* wurtzite aluminium nitride, Y-for-Al substitution neighboring an Al monovacancy, charge -2, spin 1/2, about Cs symmetry, nucleus: Al with 4 N at 1.86 to 1.92 Å, 1.86 Å from the atom with the most spin, mean of 2 alike: DFT-HSE06 (remark: the isotropic part lacks core polarization) isotropic ²⁷Al hyperfine coupling a -28.3 MHz, axial ²⁷Al hyperfine coupling b (A∥ = a + 2b) 0.85 MHz
* α-Al2O3 in R-3c, vanadium (V, which isn't a vacancy) on Al's site, charge -1, spin 3/2, about C3 symmetry, nucleus: Al with 6 O at 1.84 to 2.01 Å, 2.78 Å from the atom with the most spin, mean of 3 alike: PBEsol on HSE06 geometries (remark: the isotropic part lacks core polarization) isotropic ²⁷Al hyperfine coupling a 2.33 MHz, axial ²⁷Al hyperfine coupling b (A∥ = a + 2b) 0.85 MHz